Simulation summary

PBE predicts that NaCu2Si (R-3m) has a cell volume per atom of 19 Å3/atom.